Simulation summary

We ran r²SCAN+rVV10 on CuIn5Te8 [C2] and found that its cell volume per atom is 34.0 Å3/atom. When tetragonal NiLiP [P4/nmm] (no spin) is calculated with DFT-r2SCAN, the cell volume per atom is 13.3 Å3/atom. When monoclinic Nb4Te17I4 [C2/c] is calculated with r²SCAN+rVV10, the cell volume per atom is 34.6 Å3/atom. We ran r²SCAN+rVV10 on LuBiSe3 [C2/m] and found that its cell volume per atom is 28.8 Å3/atom.